At the PET-MAD-S 1.6 (machine-learned potential) level, the neutral point defect Vac_{Cu} in pyrite-type copper diselenide (24-atom supercell, Se-rich conditions) shows a defect formation energy of 0.5 eV.